First-principles data

Q: What does HSE06-D3(BJ)//r²SCAN+rVV10 give for the reaction CH3* + H* → CH4(g) (recombinative desorption) at the two atoms of the upper terrace's last dimer (Ge-CH3 and Ge-H) on Si(001)-(2×1) with SB steps having rebonded edges and H passivation away from the reaction site (in-plane supercell area 4.73 nm²) (remark: r2SCAN+rVV10 missed its lab check on barriers)?
A: The activation energy barrier (E_a) is 2.41 eV and the reverse activation energy from the adsorbed products is 1.50 eV.

Q: What does rev-vdW-DF2//r²SCAN+rVV10 give for the reaction N-H* + Ru(EtCp)2 → N-Ru(EtCp)* + EtCpH (Ru(EtCp)2 = bis(ethylcyclopentadienyl)ruthenium) on a-Si₃N₄ with an areal density of 4.3 per nm² for NH₂ and 4.3 per nm² for NH (in-plane cell area 1.16 nm²) (remark: r2SCAN+rVV10 missed its lab check on barriers; a higher saddle may lie on the way; a lower path may exist; crowded by its periodic images; its edge-sharing tetrahedra may be unusually reactive; one patch of a glass that a learned potential made; the slab has a lower form)?
A: The activation barrier relative to the adsorbed state is 2.42 eV.

Q: What does rev-vdW-DF2//r²SCAN+rVV10 give for the reaction O-H* + O-HfI3* → (O)2HfI2* + HI (later ligand exchange; following O-H* + HfI4 → O-HfI3* + HI; the grafted Hf is bonded to one O and one OH of the surface) on amorphous SiO2 with 4.1 OH per nm² (1.45 nm² cell) (remark: r2SCAN+rVV10 missed its lab check on barriers; one patch of a glass that a learned potential made)?
A: The activation energy barrier (E_a) is 0.53 eV, the reverse activation energy from the adsorbed products is 0.33 eV and the max(E_j − E_i) over all states i and later states j of the reaction path, including the desorbed state is 0.57 eV.

Q: What does rev-vdW-DF2//r²SCAN+rVV10 give for the etch step (*Si)SiF3 + H2O(g) → *SiH + SiF3(OH)(g) (H2O breaking the last Si-Si back bond; once the site has reacted with 2 F2) on Si(111) with a monolayer of F (one on each outermost Si atom) (A_cell = 1.15 nm²) (remark: r2SCAN+rVV10 missed its lab check on barriers; an adsorbed atom starts beneath the surface; other bonds change too)?
A: The E_a (from the adsorbed state) is 0.50 eV, the ΔE‡ measured from the separated reactants is 0.13 eV and the max(E_later − E_earlier) over all pairs of states on the reaction pathway, desorption included is 0.56 eV.